Calculated properties

15R-ZnS [R3m] (started as R3m (form 2)) was studied in WC (remark: doubtful: it includes the strain energy of another functional's geometry), where its energy relative to the R3m (form 1) phase equals -0.37 meV/atom.
hexagonal CdS was studied in PET-OMat-S (machine-learned potential), where its energy relative to the R3m (form 1) phase equals -0.55 meV/atom.